When ordered Sc0.25Ga0.25Al0.5N (space group Pm) (at a pressure of 4 GPa) is calculated with DSH, the calculated band-gap energy is 4.92 eV.
When rhombohedral In2O3 (-0.75% equibiaxial strain in (11-20)) is calculated with DD-RSH-CAM+SOC, the calculated band-gap energy is 3.84 eV. When unstrained In2O3 (corundum (α), R-3c) is measured, the optical gap is 3.7 eV.